{"formula": "tetragonal Y2PtIn", "sg": "P4/mmm", "xc": "BLYP", "density of states N(E) averaged over approximately EF ± 0.2 eV [states/eV per atom]": 0.637}
{"formula": "orthorhombic PbSn", "sg": "Pmma", "xc": "DFT-r2SCAN", "density of states N(E) averaged over approximately EF ± 0.2 eV [states/eV per atom]": 0.164, "mean Fermi speed [10⁵ m/s]": 6.617}
{"formula": "PdAuAgIn", "sg": "I-4m2", "case": "-2.4% biaxial strain in the (100) plane", "xc": "r2SCAN+SOC", "density of states N(E) averaged over approximately EF ± 0.2 eV [states/eV per atom]": 0.344, "mean Fermi speed [10⁵ m/s]": 10.37, "energy difference ΔE with respect to the unstrained lattice [meV/atom]": 7.265, "half-trace of the in-plane stress tensor (compression negative) [GPa]": -3.156}
{"formula": "orthorhombic Lu2Ni2Al", "sg": "Immm", "xc": "WC", "density of states N(E) averaged over approximately EF ± 0.2 eV [states/eV per atom]": 0.653}
{"formula": "Nb6InSn", "sg": "Pm-3", "case": "-2% uniaxial strain along [001]", "xc": "OFR2", "density of states N(E) averaged over approximately EF ± 0.2 eV [states/eV per atom]": 1.424}
{"formula": "rhombohedral ScGeSbTe4", "sg": "R3m", "xc": "r2SCAN+rVV10", "density of states N(E) averaged over approximately EF ± 0.2 eV [states/eV per atom]": 0.096}
{"formula": "Sc2HfAlN", "sg": "P4/mmm", "case": "on the lattice of Sc2TiAlN", "xc": "LDA+SOC", "density of states N(E) averaged over approximately EF ± 0.2 eV [states/eV per atom]": 0.514}
{"formula": "HfTaWMo", "sg": "Pmmm", "case": "on the lattice of TiTaWMo", "xc": "DFT (LDA)", "density of states N(E) averaged over approximately EF ± 0.2 eV [states/eV per atom]": 1.111, "mean Fermi speed [10⁵ m/s]": 5.501}
{"formula": "rhombohedral In3AlSe6", "sg": "R3", "xc": "DFT-PBEsol", "density of states N(E) averaged over approximately EF ± 0.2 eV [states/eV per atom]": 0.116}
{"formula": "hexagonal MoN", "sg": "P63/mmc", "case": "+1% axial strain in the [0001] direction", "xc": "DFT (LDA)", "density of states N(E) averaged over approximately EF ± 0.2 eV [states/eV per atom]": 0.377, "energy difference ΔE with respect to the unstrained lattice [meV/atom]": 2.105, "σ (uniaxial, tension positive) [GPa]": 7.151}
{"formula": "B2 RuAl", "sg": "Pm-3m", "case": "ε_biax = -0.5% in the (110) plane", "xc": "DFT-PBEsol", "density of states N(E) averaged over approximately EF ± 0.2 eV [states/eV per atom]": 0.771, "mean Fermi speed [10⁵ m/s]": 5.709, "direction-averaged Drude plasma frequency [eV]": 7.908, "direction-averaged ρλ [10⁻¹⁶ Ω m²]": 5.516, "energy difference ΔE with respect to the unstrained lattice [meV/atom]": 0.874, "half-trace of the in-plane stress tensor (compression negative) [GPa]": -2.191}
{"formula": "tetragonal SrAuZn2Sn", "sg": "I4mm", "xc": "SG4", "density of states N(E) averaged over approximately EF ± 0.2 eV [states/eV per atom]": 0.367}